Simulation summary

crystal, system, theory, remark, result
α-quartz SiO₂(0001) (9.7 geminal silanols per nm²) with adsorbed SiH₃(NiPr₂), 0.70 intact molecules per nm², RPBE-D3//r2SCAN+rVV10, the same calculation in r2SCAN+rVV10 missed its lab check, adsorption energy (negative if bound) -0.60 eV
WF₆ on clean Si₀.₅Ge₀.₅(100)-p(2×2) with buckled dimers, 0.82 intact molecules per nm², r2SCAN+rVV10, "this method missed its lab check; the gap nearly closes, so it's sensitive to the cell and method; one random arrangement of the alloy; at best metastable, as a reacted form is lower in r2SCAN+rVV10", adsorption energy (negative if bound) -1.03 eV
"CO₂ adsorbate on OH/NH-terminated β-Si₃N₄(0001) (6.0 OH nm⁻², 6.0 NH nm⁻²)", 0.67 intact molecules per nm², RPBE-D3//r2SCAN+rVV10, "not checked against measurements; the surface is metastable, as it has a lower form", adsorption energy (negative if bound) -0.24 eV
"AlMeCl2 adsorbed on hydroxylated monoclinic ZrO2(-111), with 4.5 bridging OH per nm²", 0.75 intact molecules per nm², RPBE-D3//r2SCAN+rVV10, "not checked against measurements; counts from the monomer, though the vapour can be largely dimers; a bond of the surface opens", adsorption energy (negative if bound) -2.68 eV
"adsorption system of CH₃F on hydroxylated HfO₂(-111) (monoclinic phase), 2.3 terminal and 2.3 bridging OH nm^-2", 0.76 intact molecules per nm², ωB97M-V//r2SCAN+rVV10, not checked against measurements, adsorption energy (negative if bound) -0.82 eV
atomic F adsorbed on bare anatase TiO2(001), adsorbate surface density 0.78 × 10¹⁸ m⁻², RPBE-D3//r2SCAN+rVV10, not checked against measurements; the real surface's reconstruction is left out; a bond of the surface opens, adsorption energy (negative if bound) -2.84 eV; adsorption energy (against half a free F2 molecule) -1.86 eV
H₂O* on PhEt-covered Ru(0001) (1.3 PhEt nm⁻²), "1.59 nm² cell, PhEt: ethylbenzene", RPBE//rev-vdW-DF2, the same calculation in rev-vdW-DF2 missed its lab check on clean surfaces, adsorption energy (negative if bound) -0.05 eV
Cl adatom on amorphous Ta₂O₅ with 4.7 OH/nm², adsorbate surface density 0.79 × 10¹⁸ m⁻², rev-vdW-DF2//r2SCAN+rVV10, "not checked against measurements; one small patch, and a learned potential made the glass; the surface is metastable, as it has a lower form", adsorption energy (negative if bound) -0.98 eV; adsorption energy (against half a free Cl2 molecule) 0.43 eV
atomic Cl adsorbed on the clean AlN(10-10) surface, adsorbate surface density 1.08 × 10¹⁸ m⁻², RPBE-D3//r2SCAN+rVV10, not checked against measurements, adsorption energy (negative if bound) -2.98 eV; adsorption energy (against half a free Cl2 molecule) -1.69 eV
AlH₂F on Rh(111), -, RPBE//rev-vdW-DF2, the same calculation in rev-vdW-DF2 missed its lab check; a bond is so stretched that an adsorbate may be little more than its pieces, "adsorption energy (negative if bound) -2.95 eV; formation energy (against Al(s), HF(g) and H2(g)) -3.37 eV"
"Al(NMe2)3 adsorbed on bare Si(100), with buckled dimers (p(2×2))", 0.85 intact molecules per nm², rev-vdW-DF2//r2SCAN+rVV10, "the same calculation in r2SCAN+rVV10 missed its lab check; counts from the monomer, though the vapour can be largely dimers", adsorption energy (negative if bound) -3.58 eV
"Pt(PF₃)₄ bound to hydroxylated α-Al₂O₃(0001), areal density of bridging OH 15.3/nm²", 0.73 intact molecules per nm², ωB97M-V//r2SCAN+rVV10, not checked against measurements, adsorption energy (negative if bound) -0.78 eV
Ru(EtCp)2 adsorbed on bare bixbyite In2O3(111), "coverage 0.56 per nm², intact", rev-vdW-DF2//r2SCAN+rVV10, not checked against measurements, adsorption energy (negative if bound) -1.08 eV
"CH₂NH–ScSi(010) adsorption system (scandium/silicon surface termination, Miller indices in the c < a < b setting)", -, RPBE//rev-vdW-DF2, the same calculation in rev-vdW-DF2 missed its lab check, "adsorption energy (negative if bound) -1.14 eV; formation energy (against CH4(g), NH3(g) and H2(g)) 1.31 eV"
H₂S adsorbed on hydroxylated wurtzite ZnO(0001) with 5.6 bridging OH per nm², 0.92 intact molecules per nm², HSE06-D3//r2SCAN+rVV10, "not checked against measurements; the slab has an unscreened polarization field; at best metastable, as a reacted form is lower in r2SCAN+rVV10; a bond of the surface opens", adsorption energy (negative if bound) -0.55 eV
"AlCl3 adsorbed on bare TiN(111), ending in Ti", "coverage 1.08 per nm², intact", vdW-DF2, "the same calculation in r2SCAN+rVV10 missed its lab check; counts from the monomer, though the vapour can be largely dimers; at best metastable, as a reacted form is lower in r2SCAN+rVV10", adsorption energy (negative if bound) -2.31 eV
Ir(EtCp)(cod) adsorbed on Ir(111), "cod: 1,5-cyclooctadiene", rev-vdW-DF2, this method missed its lab check, "adsorption energy (negative if bound) -1.34 eV; formation energy (against Ir(s), CH4(g) and H2(g)) 14.05 eV"
"ZrCp(NMe2)3 adsorbed on 4H-SiC(0001), with one OH on each top Si atom", 1.02 intact molecules per nm², rev-vdW-DF2//r2SCAN+rVV10, not checked against measurements; an idealized termination, adsorption energy (negative if bound) -0.67 eV
"HCOOH adsorbed on Mo(110), with half a layer of O in threefold hollows (2×1)", "coverage 0.89 per nm², intact", rev-vdW-DF2, "not checked against measurements; at best metastable, as a reacted form is lower in r2SCAN+rVV10", adsorption energy (negative if bound) -1.07 eV
B₂H₆ adsorbate on the clean (111) surface of copper, 1.14 intact molecules per nm², rev-vdW-DF2, the same calculation in r2SCAN+rVV10 missed its lab check, adsorption energy (negative if bound) -0.21 eV